We ran r2SCAN meta-GGA on TaVPd [P4mm, #99] ((1,1) superlattice) (remark: doubtful) and found that its refractive index at 589 nm is 3.424.
When Co2PtNi3 [P3m1, #156] is calculated with PBEsol+SOC, the DOS near EF (about ±0.4 eV) is 1.290 states/eV per atom, the maximum site-projected spin moment is 1.761 Bohr magnetons and the largest single-atom μ_orb (magnitude) is 0.088 Bohr magnetons.
We ran mBEEF on Ca2Sn2AsP [P4mm, #99] and found that its enthalpy of formation is -0.8 eV per atom.
When ScInSe2 [R3m, #160] is calculated with HSE06 hybrid DFT (remark: doubtful), the calculated E_gap is 0.2 eV.
When BaSrAg4Pd2 [Amm2, #38] ((1,1) superlattice) is calculated with PET-OMAD-S (machine-learned potential), the cell volume per atom is 22 A^3/atom.
We ran rev-vdW-DF2 on a freestanding sheet of PbZnSe2 (parallel bilayer, Se-on-Se stacking) (remark: doubtful) and found that its work function is 2.9 eV.
When SnGeO4 [Cmmm, #65] ((1,1) superlattice) is calculated with DFT (PBEsol), the cell volume per atom is 11 A^3/atom.
We ran PET-OMat-S (machine-learned potential) on NbRu2Al [P4/mmm, #123] and found that its enthalpy of formation is -0.6 eV per atom.